Simulation summary

HSE06 on r2SCAN geometries gives an O atom (bonded to 2 In and 1 Ga; 3.93 Å from the defect) at an O vacancy holding one H (charge -1; as H on metal; the missing O was bonded to 1 Ga and 2 Zn; nearest metals Zn at 1.9 Å, Ga at 2.0 Å, Zn at 2.1 Å, Ga at 2.6 Å and Zn at 2.9 Å) in amorphous InGaZnO4 (remark: such values missed their lab check; a learned potential made the glass; metals trap two of the electrons, and in HSE06 such forms are almost never as stable as charge +1; includes a lasting rearrangement of the glass) a ¹⁷O C_Q of 5.91 MHz.